bare Cu(111) slab, reaction HfCl4 → HfCl3* + Cl* at a full inhibitor layer of butyl(dimethylamino)dimethylsilane (bound by SiMe2(nBu)(NMe2) → SiC8H20N* + ½ H2; 1.3 per nm²), 1.48 nm² periodic slab, gas held at 10 Pa; transition-state theory on optB88-vdW//r²SCAN+rVV10 (remark: not checked against measurements; from a constrained structure, not a true saddle; the product can fall back, so it assumes a further step that takes 1 s; the top may be a constrained point on the way into the layer; with estimated vibrations); log10 of the net rate per site in s⁻¹, ignoring competing reactions (150 °C) -5.8; log10 of the net rate per site in s⁻¹, ignoring competing reactions (250 °C) -7.0; log10 of the net rate per site in s⁻¹, ignoring competing reactions (350 °C) -7.8
amorphous SiO2 surface with an OH density of 4.1 nm⁻², reaction C3H9Si* + H2 → C3H10Si + H* at a full inhibitor layer of (diethylamino)trimethylsilane (bound by SiMe3(NEt2) + H* → SiC3H9* + C4H11N; 2.8 per nm²), 1.45 nm² periodic slab, gas held at 10 Pa; transition-state theory on rev-vdW-DF2//r²SCAN+rVV10 (remark: r2SCAN+rVV10 missed its lab check on layers' densities and losses; one patch of a glass that a learned potential made; the loss may only thin the layer; the slab has a lower form); log10 of the net rate per site in s⁻¹, ignoring competing reactions (150 °C) -25.9; log10 of the net rate per site in s⁻¹, ignoring competing reactions (250 °C) -20.4; log10 of the net rate per site in s⁻¹, ignoring competing reactions (350 °C) -16.6; log10 of the net rate per site in s⁻¹, ignoring competing reactions (450 °C) -13.9
bare Ru(0001) slab, reaction RuO4 → RuO3* + O* at a full inhibitor layer of ethanol (bound by EtOH → C2H5O* + ½ H2; 5.7 per nm²), less one molecule per cell,, 1.57 nm² periodic slab, gas held at 10 Pa; transition-state theory on r²SCAN+rVV10 (remark: not checked against measurements; an unconfirmed saddle; other bonds change too; the adsorbed precursor is ionized, so this holds only at about one per cell; the inhibitors move aside, over an unknown barrier; with estimated vibrations); log10 of the net rate per site in s⁻¹, ignoring competing reactions (150 °C) 4.3; log10 of the net rate per site in s⁻¹, ignoring competing reactions (250 °C) 4.3; log10 of the net rate per site in s⁻¹, ignoring competing reactions (350 °C) 4.2
amorphous Al2O3 surface with an OH density of 7.2 nm⁻², reaction O-[C3H9Si]* + Mo(MeCp)(CO)2(NO) → O-Mo(CO)2(NO)* + [C3H9Si]MeCp (Mo(MeCp)(CO)2(NO) = dicarbonyl(methylcyclopentadienyl)(nitrosyl)molybdenum) at a full inhibitor layer of (dimethylamino)trimethylsilane (bound by SiMe3(NMe2) + H* → SiC3H9* + C2H7N; 2.7 per nm²), 1.11 nm² periodic slab, gas held at 10 Pa; transition-state theory on HSE06-D3(BJ)//r²SCAN+rVV10 (remark: not checked against measurements; one patch of a glass that a learned potential made; the slab has a lower form; with estimated vibrations); log10 of the net rate per site in s⁻¹, ignoring competing reactions (150 °C) -33.8; log10 of the net rate per site in s⁻¹, ignoring competing reactions (250 °C) -27.9; log10 of the net rate per site in s⁻¹, ignoring competing reactions (350 °C) -23.8
bare W(110) slab, reaction MoCp2H2 → MoH(C5H5)2* + H* (MoCp2H2 = bis(cyclopentadienyl)dihydridomolybdenum) at a full inhibitor layer of (dimethylamino)trimethylsilane (bound by SiMe3(NMe2) → SiC5H14N* + ½ H2; 2.0 per nm²), 1.48 nm² periodic slab, gas held at 10 Pa; transition-state theory on r²SCAN+rVV10 (remark: not checked against measurements; from a constrained structure, not a true saddle; the inhibitors move aside, over an unknown barrier; the top may be a constrained point on the way into the layer; with estimated vibrations); log10 of the net rate per site in s⁻¹, ignoring competing reactions (150 °C) -7.2; log10 of the net rate per site in s⁻¹, ignoring competing reactions (250 °C) -6.0; log10 of the net rate per site in s⁻¹, ignoring competing reactions (350 °C) -5.2
amorphous HfO2 surface with an OH density of 6.7 nm⁻², reaction O-H* + Hf(NMe2)4 → O-Hf(NMe2)3* + HNMe2 (Hf(NMe2)4 = tetrakis(dimethylamido)hafnium) at a full inhibitor layer of chlorotrimethylsilane (bound by SiMe3Cl + H* → SiC3H9* + HCl; 2.5 per nm²), 1.19 nm² periodic slab, gas held at 10 Pa; transition-state theory on optB88-vdW//r²SCAN+rVV10 (remark: not checked against measurements; a surface atom is drawn up, over an unknown barrier; from a constrained structure, not a true saddle; one patch of a glass that a learned potential made; the true top may be higher; with estimated vibrations); log10 of the net rate per site in s⁻¹, ignoring competing reactions (150 °C) -10.2; log10 of the net rate per site in s⁻¹, ignoring competing reactions (250 °C) -9.3; log10 of the net rate per site in s⁻¹, ignoring competing reactions (350 °C) -8.6
amorphous Si3N4 with 4.3 NH2 and 4.3 NH per nm², reaction N-H* + TiCl4 → N-TiCl3* + HCl at a full inhibitor layer of acetic acid (bound by AcOH + NH2* → C2H3O2* + NH3; 4.3 per nm²), 1.16 nm² cell, gas at 10 Pa; transition-state theory on optB88-vdW//r²SCAN+rVV10 (remark: not checked against measurements; its edge-sharing tetrahedra may be unusually reactive; one patch of a glass that a learned potential made; the slab has a lower form; with estimated vibrations); log10 of the net rate per site in s⁻¹, ignoring competing reactions (150 °C) -3.1; log10 of the net rate per site in s⁻¹, ignoring competing reactions (250 °C) -2.5; log10 of the net rate per site in s⁻¹, ignoring competing reactions (350 °C) -2.2
bare Mo(110) slab, reaction Mo(NMe2)4 → C8H23MoN4* + H* (by C-H scission; Mo(NMe2)4 = tetrakis(dimethylamido)molybdenum) at a full inhibitor layer of butanethiol (bound by BuSH → C4H9S* + ½ H2; 5.9 per nm²), less one molecule per cell,, 1.54 nm² periodic slab, gas held at 10 Pa; transition-state theory on r²SCAN+rVV10 (remark: not checked against measurements; a higher saddle may lie on the way; a product has no bond to the surface, and might desorb; an unconfirmed saddle; its electronic state is in doubt; with estimated vibrations); log10 of the net rate per site in s⁻¹, ignoring competing reactions (150 °C) -37.4; log10 of the net rate per site in s⁻¹, ignoring competing reactions (250 °C) -31.2; log10 of the net rate per site in s⁻¹, ignoring competing reactions (350 °C) -27.1